Simulation summary

[ωB97X-D3(BJ)] the reactant complex of the gas-phase protolysis TaBr5 + HCOOH → Ta(HCOO)Br4 + HBr, singlet: r(H–Br) for the bond made in the reaction = 2.23 Å, Mayer bond index of the H-Br bond that the reaction creates = 0.13
[ωB97X-D3(BJ)] reaction MoO2Br2(g) + SiH4(g) → MoO2(SiH3)Br(g) + HBr(g): newly formed H–Br bond distance in product 2 = 1.42 Å, second-product Mayer bond order for the newly created H–Br bond = 0.99